First-principles data

SiCl3 adsorbed on Si-terminated C54-TiSi2(111) by rev-vdW-DF2 => shortest Si–Ti bond length between adsorbate and surface 2.61 Å, minimum Si-Si bond length between adsorbate and surface 2.92 Å, maximum Cl–Si bond distance in the adsorbate 2.13 Å
SiH3 on the bare TiN(100) surface, associative (non-dissociative) adsorption at 0.86 nm⁻² by rev-vdW-DF2 (remark: the program warned about an electronic state) => shortest bond from adsorbate Si to surface Ti 2.65 Å
Si-terminated TiSi(210) (lattice constants b < c < a) with adsorbed SiH2Br by rev-vdW-DF2 => shortest Si–Ti bond length between adsorbate and surface 2.49 Å, minimum Si-Si bond length between adsorbate and surface 2.80 Å, shortest H–Ti bond length between adsorbate and surface 2.00 Å, shortest Br–Ti bond length between adsorbate and surface 2.68 Å, maximum Si–H bond distance in the adsorbate 1.60 Å, intramolecular Si–Br bond length of the adsorbed species 2.51 Å